bare Cu(111), reaction [C4H9S]* + TiBr4 → Br* + [C4H9S]TiBr3 at a full inhibitor layer of butanethiol (bound by BuSH → C4H9S* + ½ H2; 6.1 per nm²), less one molecule per cell,, 1.48 nm² cell, gas at 10 Pa by transition-state theory on rev-vdW-DF2//r2SCAN+rVV10 (remark: not checked against measurements; from a constrained structure, not a true saddle; the top may be a constrained point on the way into the layer; with estimated vibrations) -> log10 of the net rate per site in s⁻¹ at 250 °C, for this reaction in the absence of competing ones -7.5, log10 of the net rate per site in s⁻¹ at 400 °C, for this reaction in the absence of competing ones -5.8, log10 of the net rate per site in s⁻¹ at 550 °C, for this reaction in the absence of competing ones -4.7
bare TiN(100), reaction MoCl5 → MoCl4* + Cl* at a full inhibitor layer of benzenethiol (bound by PhSH → C6H5S* + ½ H2; 2.8 per nm²), 1.78 nm² cell, gas at 10 Pa by transition-state theory on optB88-vdW//r2SCAN+rVV10 (remark: not checked against measurements; a lower path may exist; from a constrained structure, not a true saddle; the inhibitors move aside, over an unknown barrier; the rate leaves out the wait in a deeper state, so may be far too fast; the top may be a constrained point on the way into the layer; with estimated vibrations) -> log10 of the net rate per site in s⁻¹ at 250 °C, for this reaction in the absence of competing ones -5.5, log10 of the net rate per site in s⁻¹ at 400 °C, for this reaction in the absence of competing ones -1.1, log10 of the net rate per site in s⁻¹ at 550 °C, for this reaction in the absence of competing ones 0.3